We ran r²SCAN on HSE06 geometries on Co at the Sn position in rutile SnO2 (space group P4_2/mnm, No. 136) (charge +1, spin 1, about C2v symmetry, nucleus: Sn with 6 O at 2.04 to 2.13 Å, 3.58 Å from the atom with the most spin, mean of 2 alike) (remark: the ground state is unsure; the isotropic part lacks core polarization) and found that its isotropic ¹¹⁹Sn hyperfine coupling constant A_iso is 18.0 MHz and its anisotropic ¹¹⁹Sn hyperfine coupling constant b (A∥ = a + 2b) is 0.73 MHz.